DFT (PBEsol) gives AuAlSe$_{2}$ (space group P2/c, monoclinic) a volume of 21.5 Å³/atom.

MACE-MPA-0 (machine-learned potential) gives ReRhCoSi (space group F-43m, cubic) a volume of 13.1 Å³/atom.

EAM (force field) gives TaWCo$_{4}$ (space group Cmmm, orthorhombic) (remark: doubtful: it relaxed to a cell whose proportions differ from the given one's by over 8%) a volume of 12.9 Å³/atom.

N12 predicts that KCdIrH$_{6}$ (space group F-43m, cubic) has a volume of 10.5 Å³/atom.

r2SCAN meta-GGA predicts that La$_{2}$GaAl$_{2}$Ge (space group P-6m2, hexagonal) has a volume of 24.1 Å³/atom.

N12 predicts that Mg$_{2}$NbPd$_{3}$ (space group P4/mmm, tetragonal) (biaxial ε$_{∥}$ = +2%, (100) plane) has a volume of 16.1 Å³/atom.

r2SCAN meta-GGA predicts that Ta$_{4}$RhAu$_{3}$ (space group I4/mmm, tetragonal) has a volume of 16.7 Å³/atom.

HSE06 hybrid DFT predicts that Pb$_{7}$S$_{3}$Se$_{4}$ (space group R3m, rhombohedral) has a volume of 28.2 Å³/atom.